Simulation summary

## CsPdBr3 in #15
LDA (VWN) results
effective mass of electrons: 0.78 m0

## ScI3 in #148, nanosheet, 3 ML
vdW-DF2 results
EA: 4.4 eV

## Zn6S3Se2Te in #156, neutral V_Se center (site 2 of 2), vs. pure elements, 36 atoms/cell
r2SCAN+D3(BJ) results
formation energy E_f: 4.0 eV

## La2CoAlO6 (11-20) in #148, slab thickness = 5.4 Å
HSE results
largest single-site spin moment (m_max): 3.054 Bohr magnetons